{"compound": "trigonal K3NaCr2O8", "system": "Br substitutional on O (BrO) (2-fold site), 12.5% Br", "method": "HSEsol", "remark": "doubtful", "calculated width of the largest electronic gap close to EF [eV]": 2.159}
{"compound": "Cd3 Se1 Te2", "space_group": "P3m1, no. 156", "system": "neutral Te antisite on the Se site (TeSe) (site 2 of 2), 36-atom cell", "method": "revPBE+D3", "calculated width of the largest electronic gap close to EF [eV]": 0.708, "calculated HOMO-LUMO gap [eV]": 0.708}
{"compound": "Ge1 Li4 O1 S3", "space_group": "Cmc21, no. 36", "method": "RPBE+D3", "calculated width of the largest electronic gap close to EF [eV]": 1.960, "calculated HOMO-LUMO gap [eV]": 1.960}
{"compound": "Ba2 Hf1 O6 Pb1", "space_group": "Fm-3m, no. 225", "method": "r2SCAN", "calculated width of the largest electronic gap close to EF [eV]": 2.771, "calculated HOMO-LUMO gap [eV]": 2.771}
{"compound": "Al2TeSe", "system": "Pb substituting for Al (next to 1 Al and 3 Te) in a sheet, 1 in 18", "method": "HSEsol", "calculated width of the largest electronic gap close to EF [eV]": 1.207, "calculated HOMO-LUMO gap [eV]": 0.467, "maximum site-projected spin moment [μ_B]": 0.118}
{"compound": "γ-trisilicon tetranitride", "space_group": "Fd-3m, no. 227", "system": "neutral vacancy on the Si sublattice (VSi) (4-fold site), 28-atom cell", "method": "PBEsol+D3(BJ)", "remark": "doubtful: the cell, or its vacuum, may be too small for this result", "calculated width of the largest electronic gap close to EF [eV]": 1.925, "calculated HOMO-LUMO gap [eV]": 0.681, "experiment": "undoped Si3N4 (γ, spinel, Fd-3m): band gap 5.05 eV (direct)"}
{"compound": "Mo2 S2 Se1 Te1", "space_group": "P3m1, no. 156", "method": "PBEsol0", "calculated width of the largest electronic gap close to EF [eV]": 1.486, "calculated HOMO-LUMO gap [eV]": 1.486}
{"compound": "Al3 As2 Ga1 P2", "space_group": "Pm, no. 6", "system": "Sn substitutional on Ga (SnGa), 1 in 4", "method": "HSE06", "calculated width of the largest electronic gap close to EF [eV]": 1.645, "calculated HOMO-LUMO gap [eV]": 0.000}
{"compound": "Ca1 O4 Rh2", "space_group": "Fd-3m, no. 227", "method": "HSE06@PBE", "calculated width of the largest electronic gap close to EF [eV]": 2.891, "calculated HOMO-LUMO gap [eV]": 2.891}
{"compound": "double perovskite caesium silver antimony chloride", "space_group": "Fm-3m, no. 225", "system": "neutral Cs interstitial (Cs_{i}), 30-atom cell", "method": "PBE", "calculated width of the largest electronic gap close to EF [eV]": 1.320, "calculated HOMO-LUMO gap [eV]": 0.000}
{"compound": "Ge2 Se1 Sn1 Te2", "space_group": "P3m1, no. 156", "system": "neutral Sn antisite on the Ge site (SnGe) (6-fold site), 24-atom cell", "method": "RPBE", "calculated width of the largest electronic gap close to EF [eV]": 0.327, "calculated HOMO-LUMO gap [eV]": 0.327}
{"compound": "Mg2 N4 Si1 Sn1", "space_group": "I-4, no. 82", "system": "under +3% of biaxial strain in the (001) plane", "method": "PBE", "calculated width of the largest electronic gap close to EF [eV]": 2.068, "calculated HOMO-LUMO gap [eV]": 2.068}